Simulation summary

crystal	space group	system	theory	remark	result
FeO	C2/c	(212) surface, on: cation	r2SCAN+U	with the H2O split	E_ads(H2O) on a metal or metalloid ion -1.83 eV; adsorption energy difference (CO minus H2O) at a metal or metalloid cation site 0.86 eV
(121) tetragonal Co4Pt surface	I4/m	-	DFT (r2SCAN)	-	non-dissociative H2O adsorption energy with the r2SCAN functional -0.46 eV
rhombohedral MgZnTeSe	R3m	-	hybrid DFT (HSE06)	-	computed Eg^dir 2.54 eV; computed fundamental gap including spin–orbit effects 2.25 eV
tetragonal Sm5Ga2Bi	I4/mcm	-	DFT (r2SCAN)	-	B0 53 GPa
TaAuBe	Cmcm	-	DFT (r2SCAN)	-	B0 194 GPa
(100) orthorhombic GdNiC2 surface	Amm2	-	DFT (r2SCAN)	-	electron work function 2.94 eV
L12 CrPt3	Pm-3m	-	DFT (r2SCAN)	-	mass density 17.84 g/cm^3; energy relative to the most stable decomposition products -9 meV/atom; cohesion energy 5.45 eV atom⁻¹; density of states at the Fermi level 1.25 per eV per atom
cubic La3YO6	Ia-3	-	derived from a search for surface states (r2SCAN)	-	surface band gap as a percentage of the bulk gap at the semi-local level 89 %